* GeLi2O6Te (space group #146): DFT (r2SCAN) compression modulus 164 GPa
* YAlC (space group Cmcm): DFT (r2SCAN) compression modulus 107 GPa
* O48Pr4Ra9W11 (space group #81): DFT (r2SCAN) compression modulus 69 GPa
* AlOs2Re2V3 (space group #166): DFT (r2SCAN) compression modulus 295 GPa
* In3Ni2 (space group #164): DFT (r2SCAN) compression modulus 110 GPa
* AgNaO6Ta2 (space group #148): DFT (r2SCAN) compression modulus 99 GPa
* Ga2NiPt5 (space group #139): DFT (r2SCAN) compression modulus 231 GPa
* KO5TiV (space group #14): r²SCAN+rVV10 compression modulus 79 GPa
* chromium(III) phosphide (space group #62): DFT (r2SCAN) compression modulus 86 GPa
* Hf3In2Mg3Os2 (space group #123): DFT (r2SCAN) compression modulus 83 GPa
* ZrGa (space group I41/amd): DFT (r2SCAN) compression modulus 123 GPa
* Li2PtSi3 (space group P63/mmc): DFT (r2SCAN) compression modulus 116 GPa